First-principles data

PET-OMAD-S (machine-learned potential) run on Y5Mg (P-6m2, #187) finished: formation energy = 0.02 eV per atom
GGA-PBEsol run on CsAlTe2 (Ama2, #40) finished: formation energy = -0.78 eV per atom
r²SCAN run on Cd3HgZn2Te6 (P3m1, #156) finished: formation energy = -0.48 eV per atom
PET-OMAD-S (machine-learned potential) run on ordered Mg0.25Cd0.75Te (I-42m, #121) finished: formation energy = -0.49 eV per atom